First-principles data

vdW-DF2 gives LaY3Hf4O14 in R-3m a computed band gap of 3.7 eV.
DFT (PBEsol) predicts that Sr4SbAsBr2 in I-4m2, #119 has a bulk modulus of 29 GPa.
vdW-DF3-opt1 predicts that spinel zinc gallate in Fd-3m, #227 (-0.8% [001] uniaxial strain) has an electron effective mass of 0.23 m_e.
Stillinger-Weber (force field) gives Cd2Zn4SeTe5 in P3m1, #156 a lowest optical phonon at the zone centre (negative if imaginary) of 28.10 cm⁻¹.
PET-MAD-S 1.6 (machine-learned potential) predicts that Si8Ge3C3Sn2 in Pm, #6 (pressure: 3 GPa) has a volume of 17 Å³/atom.
hybrid DFT (HSE06) predicts that Bi3GaS3Te3 in Pm, #6 ((001) biaxial strain, ε_∥ = +2.4%, ε_⊥ = 0) has a computed smallest direct gap of 1.318 eV and a median energy of the optical transitions of 3.577 eV.
DFT-LDA gives SrHOF in P6_3mc, #186 (+4.5% shear, axes [1-100] and [11-20]) an energy relative to the unstrained cell of 0.888 meV/atom and a shear stress of 0.513 GPa.
RPA@r2SCAN predicts that Sr2Al2O5 in P4/mmm has a formation energy of -3.2 eV/atom.
hybrid DFT (HSE06) gives GeSc4STe6 in P-3m1 a computed smallest direct gap of 1.300 eV.
rev-vdW-DF2 gives NbPt4S6Se4 in P3m1, #156 a volume of 20 Å³/atom.
DFT (r2SCAN) gives Pd2GeO6 in C2/m, #12 a hole mass (harmonic mean over directions) of 2.444 m_e.
hybrid DFT (HSE06) gives Hf3Zr3CoSb2 in P-62m, #189 a lowest optical phonon at the zone centre (negative if imaginary) of 93.51 cm⁻¹.